When AsSbSiZn (#7) (superlattice with 2/2 periodicity) is calculated with HSE06, the mean distance from As to its 4 nearest neighbours is 2.440 Å and the mean distance from Sb to its 4 nearest neighbours is 2.595 Å.